Computed values

An In atom (with a share of the trapped electrons; neighbours O at 2.12, 2.15 and 2.23 Å; nearest metal Ga at 2.72 Å; 3.9 Å from the defect) at an O vacancy holding one H (charge -1; as H on metal; the missing O was bonded to 2 In and 1 Ga; nearest metals Ga at 1.8 Å, In at 2.2 Å, In at 2.5 Å, Ga at 3.2 Å and In at 3.5 Å) in a-InGaZnO4 at a low density of 5.24 g/cm³ was studied in HSE06 ΔSCF on r2SCAN geometries (remark: not checked against measurements; a learned potential made the glass; metals trap two of the electrons, and in HSE06 such forms are almost never as stable as charge +1; includes a lasting rearrangement of the glass; without the cell's charged background, about 0.2 eV higher per unit of positive charge), where its ΔEB(In 3d) with respect to the pristine-film In average equals -0.38 eV.